{"compound": "diamond cubic Si", "space_group": "Fd-3m", "system": "Au on Si's site next to interstitial Li, net spin 3 μB at charge +1 and 2 μB at charge 0", "method": "HISS", "remark": "the spin is unsure; such barriers missed their lab check, and real ones can be far lower", "activation barrier for capture of an electron at charge +1, Marcus model [eV]": 1.85, "hole capture barrier from Marcus theory (initial charge state 0) [eV]": 0.17}
{"compound": "InAs", "space_group": "F-43m", "system": "in shear on (001) along [100], other stresses relaxed", "method": "RPBE", "true shear stress τ at γ = 21% [GPa]": 6.02, "true shear stress τ at γ = 24.5% [GPa]": 6.64, "true shear stress τ at γ = 28% [GPa]": 7.13, "true shear stress τ at γ = 29.8% [GPa]": 7.14, "true shear stress τ at γ = 30.6% [GPa]": 7.06, "true shear stress τ at γ = 31.5% [GPa]": 6.78}